Computed values

Within r²SCAN, an In atom (bonded to 5 O; 3.52 Å from the defect) at an O vacancy holding two H (charge 0; as two H on metals; the missing O was bonded to 1 In, 1 Ga and 1 Zn; nearest metals Zn at 1.5 Å, Ga at 2.0 Å, In at 2.2 Å, Ga at 2.8 Å and Zn at 3.7 Å) in amorphous 2:1:1 indium-gallium-zinc oxide (remark: such values missed their lab check, which had only other elements; a learned potential made the glass) is found to have a ¹¹⁵In nuclear quadrupole coupling constant (C_Q) of -108 MHz and an electric field gradient asymmetry parameter of 0.71.
Within r²SCAN, an In atom (bonded to 5 O and 1 H; to 6 O without the defect; 2.24 Å from the defect) at an O vacancy holding two H (charge +2; as one H on metal and a hydroxyl; the missing O was bonded to 3 In and 1 Ga; nearest metals Ga at 1.8 Å, In at 2.3 Å, In at 2.3 Å, In at 2.3 Å and In at 3.5 Å) in amorphous In-Ga-Zn oxide (In:Ga:Zn = 5:1:3) (remark: such values missed their lab check, which had only other elements; a learned potential made the glass; the sign means little, as η is near 1) is found to have a ¹¹⁵In nuclear quadrupole coupling constant (C_Q) of -211 MHz and an electric field gradient asymmetry parameter of 0.91.
An In atom (bonded to 6 O at 2.10 to 2.59 Å) in InGaZnO₄ (amorphous, quench rate = 3 K/ps) (non-defective cell, melt-quench realization 1) was studied in r²SCAN (remark: such values missed their lab check, which had only other elements; a learned potential made the glass), where its ¹¹⁵In nuclear quadrupole coupling constant (C_Q) equals -260 MHz and its electric field gradient asymmetry parameter equals 0.22.
Within r²SCAN, an In atom (bonded to 5 O; 2.63 Å from the defect) at interstitial H (charge -1; as a hydroxyl; nearest metals Ga at 2.4 Å, Ga at 2.4 Å, In at 2.5 Å, In at 2.6 Å and Ga at 3.0 Å) in non-crystalline In-Ga oxide of metal composition In:Ga = 1:5 (remark: such values missed their lab check, which had only other elements; a learned potential made the glass; metals trap two of the electrons, and in HSE06 such forms are almost never as stable as charge +1; the sign means little, as η is near 1) is found to have a ¹¹⁵In nuclear quadrupole coupling constant (C_Q) of -278 MHz and an electric field gradient asymmetry parameter of 0.99.